Calculated properties

PBEsol run on Ir3Ni5Si8 in #8, platinum atom occupying an iridium lattice site (6-fold site), 1 out of 6 finished: electronic DOS in a window of about ±0.4 eV centered on the Fermi energy = 0.245 states/eV per atom
HSE06 run on ZrNi4Cu in #216, neutral zirconium-on-copper antisite defect, 24-atom cell, μi = μi(pure element) (remark: doubtful: it includes the strain energy of another functional's geometry) finished: formation energy E_f = -0.2 eV
LDA run on InAlPSb in #9 finished: computed VBM–CBM gap = 0.8 eV
r2SCAN run on Nb2W2Mo in #42, (010) surface, 9.0 Å slab finished: electronic DOS in a window of about ±0.2 eV centered on the Fermi energy = 0.723 states/eV per atom
r2SCAN run on FeAl6Ge2 in #157 finished: cell parameter a = 6.720 Å, lattice parameter c = 3.628 Å
PBEsol run on Pb4GeTe5 in #12, neutral vacant lead site (site 2 of 2), 30-atom cell, μi = μi(pure element) finished: formation energy E_f = 1.8 eV
HSE06 run on La2PdGa10, thin (101)-oriented layer, roughly 13 angstroms thick, using the ordered phase's crystallographic axes, outermost gallium atoms replaced by indium finished: work function = 4.0 eV
PBEsol run on Ta6WC7 in #12 finished: volume = 11 Å³ per atom
MACE-MPA-0 (machine-learned potential) run on α-GeTe in #160, sodium atom occupying a germanium lattice site, 1 out of 16 finished: substitution energy = -1.3 eV
PET-MAD-S 1.6 (machine-learned potential) run on AuSn4Sb3 in #31 (remark: without LO-TO splitting) finished: maximum zone-center phonon frequency (no LO-TO splitting) = 177 cm⁻¹
PBEsol run on Mn3Sb, thin (111)-oriented layer, thickness ≈ 9 Å, Ni substituted for the outermost Mn finished: mean nearest-neighbour distance = 2.522 Å, vertical distance between the top and bottom atoms = 6.875 Å, minimum distance d_min from a substitution site to any atom in the rest of the slab = 2.486 Å
WC run on GaAl2AsSb2 in #8, (010) surface, 6.4 Å slab finished: ionization energy = 5.0 eV
GAM run on full-Heusler Ba2AuSb, neutral gold-on-antimony antisite defect, periodic cell with 32 atoms finished: largest local spin magnetic moment μ_spin = 0.024 Bohr magnetons
r2SCAN+rVV10 run on monoclinic As2Se3, mercury atom occupying an arsenic lattice site (site 1 of 2), 1 out of 16 finished: substitution energy = 1.1 eV
r2SCAN run on WRu2Ga in P4/mmm, (110) surface, 4.2 Å film finished: work function = 4.9 eV
r2SCAN+SOC run on HfTiGe in I4/mmm, (001) surface, 14.7 Å film finished: work function = 3.3 eV